CH4N2Se in P4/nmm, at 2 GPa by GLLB-SC => electron effective mass m* 0.94 m_e
BaZrN2 in P4/nmm, no. 129, +3% axial strain in the [001] direction by PBEsol => electron effective mass m* 0.27 m_e
C2N2Te2 in P2_12_12_1, no. 19 by HSE06+D3 => electron effective mass m* 1.91 m_e
LiHg2AlSe4 in I-42m by PBEsol => electron effective mass m* 0.10 m_e
Ba2Sc2O5 in P4/mmm, no. 123 by TASK => electron effective mass m* 0.72 m_e
rhombohedral Lu6MoO12 in R-3, -1% uniaxial strain along [0001] by PBEsol (remark: doubtful) => electron effective mass m* 2.60 m_e
CaPbAg4Ge2S8 in P222, no. 16 by r²SCAN => electron effective mass m* 0.35 m_e
ZnSiPAs in Cc, no. 9 by TASK => electron effective mass m* 0.35 m_e
Sn2BiNbO6 in R3, no. 146 by r2SCAN+rVV10 => electron effective mass m* 1.07 m_e
Ba2MnB2O6 in C2/m, no. 12, ferromagnetically ordered by SCAN => electron effective mass m* 1.46 m_e
Ba2ScTaO6 in P4/mmm, no. 123 by PBEsol (remark: doubtful) => electron effective mass m* 0.43 m_e
Zr2SnS2Se4 in P3m1, no. 156 by vdW-DF2 => electron effective mass m* 0.48 m_e